Calculated properties

PBEsol at r2SCAN's lattice predicts that the (V<sub>O</sub> + Si<sub>Hf</sub>) complex in ordered Hf<sub>0.5</sub>Zr<sub>0.5</sub>O<sub>2</sub> in Pc (polar orthorhombic phase, Hf and Zr in alternate (001) planes, charge -2, at a 3-fold site of O, C1 symmetry) has a mean distance from Si to 2 O neighbours (for the defect's Si) of 1.747 Å.
DFT (LDA) predicts that Mg-Nb co-doped m-Hf<sub>0.5</sub>Zr<sub>0.5</sub>O<sub>2</sub> (P21/c), 6.25 cat% Mg and 12.5 cat% Nb (stress-free, one quasi-random Hf13Zr13Nb4Mg2O64 cell) (remark: not checked against measurements) has an energy relative to the polar Pca21 phase of -57.0 meV per formula unit.
HSE06 on r2SCAN geometries gives an In atom (with a share of the trapped electrons; neighbours O at 2.12, 2.15, 2.18 and 2.20 Å; nearest metal In at 2.77 Å; 4.55 Å from the defect) at interstitial H (charge -1; as a hydroxyl; nearest metals In at 2.5 Å, Zn at 2.5 Å, In at 2.6 Å, In at 2.7 Å and In at 3.0 Å) in amorphous In-Zn-O with In:Zn = 2:1 (remark: such values missed their lab check, which had only other elements; a learned potential made the glass; it may ionize in a larger cell; metals trap two of the electrons, and in HSE06 such forms are almost never as stable as charge +1) a quadrupole coupling C_Q of ¹¹⁵In of -168 MHz and a field-gradient asymmetry η of 0.61.
RPBE//rev-vdW-DF2 predicts that the reaction Ti(CH3)Cl3* → Ti(CH2)Cl3* + H* on Al-terminated γ-TiAl(110) precovered with 8.8 Cl per nm² (1.37 nm² cell) (remark: the layer has a lower arrangement that the search missed; the surface itself rearranges; counts from the reactant's rearranged layer; the search may have missed a lower arrangement of the layer; may include a further rebuilding of the surface; the layer is metastable; it binds differently on the clean surface) has an energy of the transition state less that on the clean surface, both relative to the gas of 2.10 eV.
ωB97X-D3(BJ) gives the reactant complex (RC) of the protolysis Mo(OH)<sub>3</sub>F<sub>3</sub>(g) + H<sub>2</sub>O(g) → Mo(OH)<sub>4</sub>F<sub>2</sub>(g) + HF(g) (singlet) an entropy at 298 K and 1 bar relative to the separated reactants of -131.0 J/(mol K), a H-O distance (additional bond between the two reactants) of 1.60 Å, a H-O Mayer bond order (additional bond between the two reactants) of 0.18 and a total Hirshfeld charge on the first reactant's atoms of -0.12 e.
r2SCAN+rVV10 predicts that a surface Hf atom (bonded to 6 O, and to Cl of the adsorbate; 1.0 Å below the adsorbate-free surface's top heavy atom) beside reacted TaCl5 (split into Cl4Ta (on Hf and O) and Cl (on Hf)) on clean m-HfO<sub>2</sub>(001) (coverage 0.95 per nm²) (remark: the surface is metastable, as it has a lower form; other products may be lower) has a shortest bond length Hf-O of 1.97 Å, a longest bond length Hf-O of 2.35 Å and a bond length Hf-Cl (to the adsorbate) of 2.80 Å.
r2SCAN molecular dynamics gives one impact of a neutral 50 eV Ar atom on amorphous Al<sub>2</sub>O<sub>3</sub> bearing F, in a rearranged configuration (incident along the normal, aimed at a point 0.1 Å from the highest atom, which is F, on a line that passes 0.07 Å from F 1.3 Å above the top and 0.98 Å from Al at the top, slab at 0 K, depths below the host's highest atom, negative above it) (remark: one trajectory, not a mean; a learned potential made the glass) a gain in potential energy (at 38.6 fs) of 10.56 eV, a gain in potential energy (at 56.5 fs) of 21.00 eV, a gain in potential energy (at 107.3 fs) of 28.34 eV, a gain in potential energy (at 198 fs) of 22.06 eV, a gain in potential energy (at 278.7 fs) of 17.85 eV and a gain in potential energy (at 332.7 fs) of 15.01 eV.
DD-r2SCAN gives the (La<sub>Zr</sub> + F<sub>O</sub>) complex in zircon (ZrSiO<sub>4</sub>) (in its lowest form at each charge) (remark: the supercell may bias an open shell's anisotropy; not checked against measurements) a lowest principal value of the elastic dipole (positive if it expands the crystal) (charge +1, Fermi level at the valence band top) of 22.7 eV, a middle principal value of the elastic dipole (positive if it expands the crystal) (charge +1, Fermi level at the valence band top) of 27.0 eV and a highest principal value of the elastic dipole (positive if it expands the crystal) (charge +1, Fermi level at the valence band top) of 33.9 eV.
r2SCAN+rVV10 gives Ca and Ge co-doped wurtzite AlN (16.7% and 16.7% of cation sites, respectively) (stress-free, one quasi-random Al32Ca8Ge8N48 cell, uniform polarization reversal through the layered hexagonal structure) a volume per cation site (at the transition state) of 21.75 Å³, a c/a ratio (at the transition state) of 1.280 and a theoretical band gap (at the transition state) of 1.71 eV.
r2SCAN+rVV10//rev-vdW-DF2 gives CH<sub>2</sub>OH on C<sub>2</sub>H<sub>5</sub>/Ru(10-15) at a precoverage of 5.9 C<sub>2</sub>H<sub>5</sub>/nm² (1.35 nm² cell) (remark: the same calculation in rev-vdW-DF2 missed its lab check on clean surfaces; the layer rearranges into a higher form than its reference, and a lower one may exist; the layer has a lower arrangement that the search missed; the search may have missed a lower arrangement of the layer) a formation energy (against CH4(g), H2O(g) and H2(g)) of 1.20 eV and a change in adsorption energy from the clean surface (positive if weaker) of 0.89 eV.
r2SCAN + T-matrix and Boltzmann transport gives K<sub>Si</sub> in 4H-silicon carbide (4H polytype, quasi-cubic (k) Si site, charge +1, 2 unpaired electrons, no free-carrier scattering, 1e20 defects/cm³, averaged over directions) (remark: this method missed its lab check on dopants that give free carriers; the defect's scattering is probably a little low; leaves out scattering by the defect's spin or reorientation) a lattice thermal conductivity at 200 K of 255 W/(m K), a lattice thermal conductivity at 400 K of 122 W/(m K) and a lattice thermal conductivity at 600 K of 85.4 W/(m K).
HSE06 on r2SCAN+rVV10 geometries predicts that ZrO<sub>2</sub> (polar orthorhombic, No. 29) doped with Ca and Mo on 6.25% and 6.25% of the cation sites respectively (stress-free, one quasi-random Zr28Ca2Mo2O64 cell, lowest unconstrained path found for polarization reversal in 32 formula units) (remark: not checked against measurements; the path passes a structure below both polar states; its saddle is one of uniform reversal) has a switching barrier of 0.5 meV per formula unit.